Calculated properties

1. tetragonal HfTaGe(001) (P4/nmm), 7.4 Å slab: HSE06 vacuum work function 2.99 eV
2. Y2Pd4GaSn3 (P-4m2), neutral Sn vacancy (5-fold site), 30-atom cell, from the pure elements: PBEsol formation enthalpy 1.72 eV
3. tetragonal ZrCr₂Al₄ (I4/mmm), neutral Al-on-Cr antisite defect, 28-atom cell, μi = μi(pure element): HSE06 (remark: doubtful: it includes the strain energy of another functional's geometry) formation enthalpy -0.86 eV
4. monoclinic Ga₂Al₂NP₃(010) (Cm), 7.3 Å slab: HSE06 surface energy σ 0.73 J/m²